Calculated properties

compound; system; theory; remark; result
rupture of the Si–O bond of Si(OH)₃-OB(OH)₂ (a molecular model of borosilicate glass) by the H₂F₃⁻ anion in water; 3 additional explicit water molecules, 1 M etchant, associative mechanism; r²SCAN-D4/SMD//B3LYP-D4; this method missed its lab check; "Gibbs energy barrier at 25 °C (largest rise from the reactants or any minimum reached first) 39.4 kJ/mol; log10 of the Eyring rate per bond in s⁻¹ (25 °C, 1 mol/L of etchant) 5.9"
the gas-phase protolysis TiCl4 + CH3C(O)OH → Ti(CH3C(O)O)Cl3 + HCl; -; r²SCAN-D4//ωB97X-D3(BJ); the same calculation in ωB97M-V missed its lab check on transition metals' reaction enthalpies; reaction enthalpy at 298 K 3.3 kJ/mol
rhombohedral lanthanum aluminate; gallium incorporated on the lanthanum sublattice; HSE; -; "distance from the Ga atom to its nearest neighbour, O (charge +2) 2.01 Å; displacement of the Ga atom from the lattice site (charge +2) 0.73 Å; distance from the Ga atom to its nearest neighbour, O (charge 0) 1.93 Å; displacement of the Ga atom from the lattice site (charge 0) 0.76 Å; distance from the Ga atom to its nearest neighbour, O (charge -2) 2.64 Å; displacement of the Ga atom from the lattice site (charge -2) 0.02 Å"
antipolar orthorhombic Pbca ZrO₂ with an indium cation fraction of 6.25% and a compensating oxygen-vacancy concentration of 1.56% of O sites; in-plane cell vectors of the polar phase's (001) plane scaled by 0% biaxial strain, own orientation of lowest energy, one special quasi-random Zr₃₀In₂O₆₃ cell; HSE06 on r²SCAN+rVV10 geometries; not checked against measurements; computed band gap (counting any defect levels) 4.95 eV
a-GaZnO (Ga:Zn = 5:1); "O atom (bonded to 3 Ga; 3.73 Å from the defect) at interstitial H (charge +1; as a hydroxyl; nearest metals Ga at 2.3 Å, Ga at 2.8 Å, Ga at 2.9 Å, Zn at 2.9 Å and Ga at 3.1 Å)"; LAK on r²SCAN geometries; "such values missed their lab check; a learned potential made the glass"; quadrupole coupling C_Q of ¹⁷O 4.74 MHz
the reaction CH3CH2OH* → CH3CH2O* + H* on Mo(110) precovered with 1.8 CH2CHCHCH2 per nm²; 1.12 nm² cell; RPBE//rev-vdW-DF2; the layer has a lower arrangement that the search missed; "activation barrier from the adsorbed reactant 0.34 eV; reverse activation barrier from the separately adsorbed products 1.76 eV; energy of the transition state less that on the clean surface, both relative to the gas 0.23 eV"
isolated Sn atom on pristine Pnma-NiSi(010) (b < a, c); -; RPBE; "the same calculation in r2SCAN+rVV10 missed its lab check on barriers; probably depends on the cell's size; the thin slab distorts; the surface is metastable, as it has a lower form"; "hopping diffusion barrier in the easiest direction 0.589 eV; hopping diffusion barrier in the second easiest direction 0.697 eV"
the reactant complex of the gas-phase ligand exchange WBr5 + SiH3N(CH3)2 → W(N(CH3)2)Br4 + SiH3Br; doublet; PW6B95-D3(BJ)//ωB97X-D3(BJ); "not checked against measurements; strong spin-orbit coupling is left out"; enthalpy at 298 K relative to the separated reactants -69.0 kJ/mol